Calculated properties

α-quartz SiO2(10-10) with a vicinal silanol density of 7.6 nm⁻², etch step (*O)SiF3 + HCl(g) → *OH + SiClF3(g) (HCl breaking the last Si-O back bond; once the site has reacted with 2 HF), 1.31 nm² cell by rev-vdW-DF2//r2SCAN+rVV10 (remark: r2SCAN+rVV10 missed its lab check on barriers; a higher saddle may lie on the way) => energy barrier from the adsorbed reactants to the transition state 1.37 eV, saddle-point energy relative to the separated-reactant asymptote 0.98 eV, E_a,rev (from adsorbed products) 1.00 eV